First-principles data

crystal  case  method  remark  log10 of the reaction probability per collision from the gas (300 °C, if the layer doesn't block it)
HCOOH* → COOH* + H* on Ru(0001) precovered with 5.9 CO/nm²  lateral cell area: 1.02 nm²  harmonic transition-state theory on r2SCAN+rVV10//rev-vdW-DF2  the same calculation in rev-vdW-DF2 missed its lab check on clean surfaces' barriers; the barrier may be too high, as the path starts above the reactants' lowest state; any barrier to entering the layer is left out  0.0
MoOCl4* → MoCl4* + O* on Mo(321) precovered with 10.8 NH/nm²  lateral cell area: 1.11 nm²  harmonic transition-state theory on optB88-vdW//rev-vdW-DF2  the same calculation in rev-vdW-DF2 missed its lab check on clean surfaces' barriers; the layer rearranges into a higher form than its reference, and a lower one may exist; only an estimate, as no saddle converged; may be too fast, as any rise to the separated fragments isn't counted  0.0
the reaction Rh(CH2CHCH2)3* → Rh(CH2CHCH2)2* + CH2CHCH2* on Rh(211) precovered with 7.3 CO per nm²  1.78 nm² cell  harmonic transition-state theory on r2SCAN+rVV10//rev-vdW-DF2  the same calculation in rev-vdW-DF2 missed its lab check on clean surfaces' barriers; any barrier to entering the layer is left out; the slab's lower magnetic state isn't used; may be too fast, as any rise to the separated fragments isn't counted  0.0
elementary step CH3CH(CH3)OH* → CH3C(CH3)OH* + H* on EtCp-covered Ir(111) (1.9 EtCp nm⁻²)  lateral cell area: 1.61 nm²  harmonic transition-state theory on optB88-vdW//rev-vdW-DF2  the same calculation in rev-vdW-DF2 missed its lab check on clean surfaces' barriers; any barrier to entering the layer is left out; may be too fast, as any rise to the separated fragments isn't counted  -3.3